At the MACE-MPA-0 (machine-learned potential) level, ordered La3As1.5P0.5 (Cm) shows an aggregate shear-wave velocity VS of 1.649 km s⁻¹ and an elastic Debye temperature θD of 170.6 K.